Calculated properties

Formula	Case	Theory	Remark	Result
Pt(111) surface reaction Pt(cod)* + O* → Pt(cyclo[CH2CH2CHCHCH2CHCHCH])* + OH*	cod: 1,5-cyclooctadiene	optB88-vdW//rev-vdW-DF2	the same calculation in rev-vdW-DF2 missed its lab check	ΔE‡ from the separately adsorbed reactants 1.32 eV
a shorted capacitor of polar (Pca21) HfO2 (111) between Co(0001) electrodes	6 cation planes thick, hcp Co strained to fit the film, abrupt single-domain model, polarization counted from cubic fluorite	RPBE on r2SCAN+rVV10 geometries	not checked against measurements; an electrode reconstructed	electric field across the film thickness (negative when opposing the polarisation) 0.7 MV/cm
Rh at the Σ5 symmetric tilt grain boundary on the (310) plane with [001] tilt axis in fcc Cu	solute on the Cu site 1.1 Å away from the interface plane, boundary area of 0.81 nm² per solute atom	r²SCAN	this method missed its lab check	segregation energy from substitutional solution in bulk copper (negative when the solute is bound) 0.27 eV
GaAlAs2:Zn (P-4m2, [Zn] = 6.8×10²⁰ cm⁻³, 6.25% of Ga sites)	ordered alloy supercell, periodic charge-neutral doping, pristine r2SCAN lattice constants, SOC not included	TASK on r2SCAN geometries	the same calculation in HSE06 missed its lab check	conductivity effective mass of the undoped host with the same number of holes in the rigid-band model 0.479 m0; unscreened intraband plasma energy ħω_p of the dopant-free host with the Fermi level rigidly shifted to the same hole density 1.40 eV
gaseous CoF(iPr-amd)	name: (N,N'-diisopropylacetamidinato)fluorocobalt	G0W0@ωB97X-D3(BJ)//ωB97X-D3(BJ)	not checked against measurements	E_B of occupied level 1 (numbered from the HOMO, degenerate levels grouped) 8.1 eV; E_B of occupied level 2 (numbered from the HOMO, degenerate levels grouped) 9.1 eV; E_B of occupied level 3 (numbered from the HOMO, degenerate levels grouped) 9.4 eV; E_B of occupied level 4 (numbered from the HOMO, degenerate levels grouped) 9.8 eV; E_B of occupied level 5 (numbered from the HOMO, degenerate levels grouped) 10.6 eV; E_B of occupied level 6 (numbered from the HOMO, degenerate levels grouped) 10.9 eV
Ti(OiPr)4 adsorbed on hydroxylated wurtzite ZnO(0001), with 5.6 bridging OH per nm²	intact molecule, surface coverage 0.69 nm^-2	RPBE-D3//r2SCAN+rVV10	not checked against measurements; partly dissociated, with a bond stretched by over 18%; the slab has an unscreened polarization field; a bond of the surface opens	energy of adsorption, negative when adsorption is favorable -2.66 eV
wurtzite AlN with O on 6.25% of the anion sites and compensating vacancies on 2.08% of the cation sites	(0001) film at 0% biaxial strain, Al47N45O3 cell, uniform polarization reversal through the layered hexagonal structure	r²SCAN	not checked against measurements	polarization reversal barrier 409.4 meV per formula unit; relative energy of the reversed state (initial state = 0, dopants not redistributed) 0.0 meV per formula unit
ScF3(100) (5-fold-coordinated site)	reaction Sc* + 3 F* + 2 iPrOH(g) → Sc vacancy + ScF(OiPr)2(g) + 2 HF(g) at a top Sc atom (originally bonded to 5 F), A = 1.62 nm² per surface cell	ωB97M-V//r2SCAN+rVV10	r2SCAN+rVV10 missed its lab check on which materials etch; includes a rearrangement of the surface; the vacancy's form may be peculiar to r2SCAN+rVV10	overall energy of reaction per atom etched 6.44 eV